Calculated properties

Compound, Symmetry, System, Method, Remark, Result
ordered Ga0.5Al0.5N, Pmn21, +1.6% (001) biaxial strain, HSE06@PBE, -, calculated lowest direct bandgap 3.847 eV
ordered Mo0.5W0.5S3, P4mm, -, PET-MAD-S 1.6 (machine-learned potential), doubtful: it relaxed to a cell whose proportions differ from the given one's by over 8%, mean atomic volume 28.1 Å3/atom
FeMo7, Im-3m, -, EAM (force field), -, mean atomic volume 15.2 Å3/atom
Co2Ni3Cu2, Cm, "ε_[001] = -1.6%, uniaxial", PBEsol, -, longest Cu–neighbour distance in the first coordination sphere 2.526 angstrom; strain averaged over the two transverse directions 0.598 %
PtPdNi2Si4, Pm, -1.2% (001) biaxial strain, PBE, -, longest Ni–neighbour distance in the first coordination sphere 2.835 angstrom; out-of-plane strain normal to (001) 1.246 %
ordered Cs0.75Rb0.25, Fm-3m, +1% (111) biaxial strain, PBE, -, mean atomic volume 110.2 Å3/atom
PtSi, P4/nmm, -, optB88-vdW, -, v_t (polycrystal) 2.362 km s⁻¹; elastic Debye temperature θ_D 317.4 K
Ru2Pt, C2/m, shear strain of +4.5% between the [001] and [010] directions, PBEsol, -, electronic density of states near the Fermi level (within about 0.2 eV) 0.937 states/eV per atom; strain energy per atom 12.72 meV/atom; shearing stress (τ) 6.532 GPa
InSbSTe2, R3m, -, PET-OMat-S+D3(BJ) (machine-learned potential), -, softest optical mode frequency at q = 0 (negative if unstable) 47.82 1/cm
Lu2ScAlO6, P4/mmm, -, PBEsol, -, electron band mass 0.47 m₀
ordered NiGe0.5Si0.5, Pmc21, -, LAK, -, electronic density of states near the Fermi level (within about 0.2 eV) 0.264 states/eV per atom
HfNb3O8, Pmm2, -, CHGNet 0.3.0 (machine-learned potential), without LO-TO splitting, highest Γ-point phonon frequency 597 1/cm
TiVGa5, Pmc21, -, TPSS, -, calculated energy gap 0.00 eV
AlCl3, C2/m, +1.5% biaxial strain in the (001) plane, PBE+D3(BJ), -, calculated energy gap 5.09 eV
Ba2Cu2CS, P-6m2, -, PET-MAD-S 1.6 (machine-learned potential), -, VRH shear modulus G 13.13 GPa; polycrystalline Young's modulus (Hill) 36.62 GPa; elastic modulus C11 78.43 GPa; elastic modulus C12 74.53 GPa; elastic modulus C13 25.34 GPa; elastic modulus C33 117.0 GPa
TiSiN2O, P21, "+4.5% equibiaxial strain in (001), other strain components zero", r²SCAN, doubtful, strain energy per atom 50.22 meV/atom
ordered HgS0.2Se0.6Te0.2, Imm2, -, PBE, -, heat of formation -0.18 eV/atom
ordered Hg0.5Cd0.5S0.5Te0.5, R3m, -, PET-OMat-S (machine-learned potential), -, heat of formation -0.30 eV/atom
TiIrO4, Cmmm, "ε = +2% along [001], all other strain components zero", PBEsol, -, "electronic density of states near the Fermi level (within about 0.2 eV) 0.381 states/eV per atom; strain energy per atom 6.848 meV/atom; σ (uniaxial, tension positive) 10.25 GPa"
BiAlO3, R3m, "+2.4% equibiaxial strain in (0001), other strain components zero", revTPSS, -, "strain energy per atom 14.27 meV/atom; average in-plane normal stress (+ tensile, − compressive) 8.457 GPa"
CdZnS2, P3m1, +3% biaxial strain in the (11-20) plane, LDA, -, electron band mass 0.13 m₀
NbSSe, -, "sheet, biaxial in-plane strain ε = -0.75%", r²SCAN, -, electronic density of states near the Fermi level (within about 0.2 eV) 0.899 states/eV per atom; strain energy per atom 1.810 meV/atom; mean in-plane stress (σ_xx + σ_yy)/2 (negative in compression) -1.075 N/m
Pt3SeS5, -, "sheet, biaxial in-plane strain ε = +2.25%", PBEsol, -, average nearest-neighbor distance ⟨d_NN⟩ 2.407 angstrom; height difference Δz between the highest and lowest atoms 2.479 angstrom; shortest Se–X distance (X in the first shell) 2.496 angstrom; longest Se–neighbour distance in the first coordination sphere 2.496 angstrom
Sr2OCl2, Cmmm, -, PBEsol, -, calculated energy gap 3.40 eV